{"formula": "KNaSbH", "sg": "P3m1", "xc": "MACE-MPA-0 (machine-learned potential)", "lowest ω_opt(Γ) (< 0 if imaginary) [cm-1]": 54.57}
{"formula": "In2Ga2Se2STe", "sg": "Cm", "xc": "PBE0", "theoretical energy gap [eV]": 1.87}
{"formula": "Ca3AsIBr2", "sg": "P4/mmm", "xc": "TM", "effective mass of electrons [mₑ]": 0.35}
{"formula": "Hf₂AlB₆", "sg": "P6/mmm, #191", "xc": "TM", "mean atomic volume [Å3/atom]": 9.3}
{"formula": "ordered FrRb₃Te₀.₅Se₁.₅", "sg": "Fmm2, #42", "xc": "r²SCAN", "E_f [eV per atom]": -1.22}
{"formula": "Al₃PAsSb", "sg": "P3m1, #156", "xc": "r²SCAN", "bulk modulus B0 [GPa]": 71}
{"formula": "MgCdZn4Te6", "sg": "Pmm2", "xc": "PET-OMat-S+D3(BJ) (machine-learned potential)", "mean atomic volume [Å3/atom]": 30.0}
{"formula": "Y2SnTe4", "sg": "C2/m", "xc": "PBEsol", "mean atomic volume [Å3/atom]": 34.2}